- La₂MgY (I4/mmm): DFT-r2SCAN EFG tensor eigenvalue V_zz for Y 1.01 ×10²¹ V/m², η of the EFG at Y 0.24, EFG tensor eigenvalue V_zz for Mg -0.03 ×10²¹ V/m²
- LaOs₂Si₂ (I4/mmm): DFT-r2SCAN EFG tensor eigenvalue V_zz for Os 20.2 ×10²¹ V/m², η of the EFG at Os 0.00
- AgAu₂Ba₃ (Cmmm): DFT-r2SCAN EFG tensor eigenvalue V_zz for Au -2.52 ×10²¹ V/m², η of the EFG at Au 0.40, Au quadrupolar coupling constant C_Q (absolute value) 33.3 MHz, highest Au NQR frequency 17.1 MHz
- Ir₃Pt (P4/mmm): DFT-r2SCAN EFG tensor eigenvalue V_zz for Pt 0.35 ×10²¹ V/m², η of the EFG at Pt 0.00
- Br₆HgTl₂U (P1): r²SCAN+U EFG tensor eigenvalue V_zz for Hg -2.36 ×10²¹ V/m², η of the EFG at Hg 0.47, Hg quadrupolar coupling constant C_Q (absolute value) 22.1 MHz, highest Hg NQR frequency 11.4 MHz
- Al₂GaIr₂NiZr₃ (Amm2): DFT-r2SCAN EFG tensor eigenvalue V_zz for Ir 43.0 ×10²¹ V/m², η of the EFG at Ir 0.15
- CaScTaIr2 (I-4m2): DFT-r2SCAN EFG tensor eigenvalue V_zz for Ir -28.4 ×10²¹ V/m², η of the EFG at Ir 0.29, Ir quadrupolar coupling constant C_Q (absolute value) 560 MHz, highest Ir NQR frequency 284 MHz
- Sr2LaIrO6 (R-3): DFT-r2SCAN EFG tensor eigenvalue V_zz for Ir -28.1 ×10²¹ V/m², η of the EFG at Ir 0.00, Ir quadrupolar coupling constant C_Q (absolute value) 554 MHz, highest Ir NQR frequency 277 MHz
- AuCaSr₂ (Pnma): DFT-r2SCAN EFG tensor eigenvalue V_zz for Au -13.1 ×10²¹ V/m², η of the EFG at Au 0.76, Au quadrupolar coupling constant C_Q (absolute value) 173 MHz, highest Au NQR frequency 94.5 MHz
- HgCrPuO6 (C2/c): r²SCAN+U EFG tensor eigenvalue V_zz for Hg -52.0 ×10²¹ V/m², η of the EFG at Hg 0.28, Hg quadrupolar coupling constant C_Q (absolute value) 487 MHz, highest Hg NQR frequency 247 MHz
- PtZn₅ (Cmmm): DFT-r2SCAN EFG tensor eigenvalue V_zz for Pt -3.93 ×10²¹ V/m², η of the EFG at Pt 0.44
- Au₂HfIn₃IrZr₂ (Amm2): DFT-r2SCAN EFG tensor eigenvalue V_zz for Ir -2.05 ×10²¹ V/m², η of the EFG at Ir 0.51, Ir quadrupolar coupling constant C_Q (absolute value) 40.5 MHz, highest Ir NQR frequency 21.1 MHz
- IrRh₄Zn (Pmmm): DFT-r2SCAN EFG tensor eigenvalue V_zz for Ir 0.83 ×10²¹ V/m², η of the EFG at Ir 0.50, Ir quadrupolar coupling constant C_Q (absolute value) 16.4 MHz, highest Ir NQR frequency 8.55 MHz
- AuNiTa (C2/m): DFT-r2SCAN EFG tensor eigenvalue V_zz for Au -4.44 ×10²¹ V/m², η of the EFG at Au 0.89, Au quadrupolar coupling constant C_Q (absolute value) 58.7 MHz, highest Au NQR frequency 33.0 MHz
- Ir₂Te₂Zr₇ (Imm2): DFT-r2SCAN EFG tensor eigenvalue V_zz for Ir 31.4 ×10²¹ V/m², η of the EFG at Ir 0.42, Ir quadrupolar coupling constant C_Q (absolute value) 620 MHz, highest Ir NQR frequency 319 MHz
- AuBaSn₂Zn (I4̄m2): DFT-r2SCAN EFG tensor eigenvalue V_zz for Au -9.43 ×10²¹ V/m², η of the EFG at Au 0.00
- TaNi3Pt4 (I4/mmm): DFT-r2SCAN EFG tensor eigenvalue V_zz for Pt 8.74 ×10²¹ V/m², η of the EFG at Pt 0.46
- Cr₃Ir₂Rh₃ (Immm): DFT-r2SCAN EFG tensor eigenvalue V_zz for Ir 11.4 ×10²¹ V/m², η of the EFG at Ir 0.04, Ir quadrupolar coupling constant C_Q (absolute value) 224 MHz, highest Ir NQR frequency 112 MHz
- V3TeBr4Cl3 (P1): r²SCAN+U+rVV10 EFG tensor eigenvalue V_zz for Te 18.3 ×10²¹ V/m², η of the EFG at Te 0.54
- NiPtY₂ (P2₁/m): DFT-r2SCAN EFG tensor eigenvalue V_zz for Pt 15.4 ×10²¹ V/m², η of the EFG at Pt 0.49
- Fe₁₄GeIr (Cmmm): DFT-r2SCAN EFG tensor eigenvalue V_zz for Ir 22.1 ×10²¹ V/m², η of the EFG at Ir 0.21, Ir quadrupolar coupling constant C_Q (absolute value) 437 MHz, highest Ir NQR frequency 220 MHz
- TmPtSi (Pnma): DFT-r2SCAN EFG tensor eigenvalue V_zz for Pt 16.8 ×10²¹ V/m², η of the EFG at Pt 0.18
- OsSbSe (P21/c): DFT-r2SCAN EFG tensor eigenvalue V_zz for Os -13.0 ×10²¹ V/m², η of the EFG at Os 0.13, Os quadrupolar coupling constant C_Q (absolute value) 270 MHz, highest Os NQR frequency 135 MHz
- Au₂In₄Y₃ (C2/m): DFT-r2SCAN EFG tensor eigenvalue V_zz for Au 29.8 ×10²¹ V/m², η of the EFG at Au 0.29, Au quadrupolar coupling constant C_Q (absolute value) 394 MHz, highest Au NQR frequency 200 MHz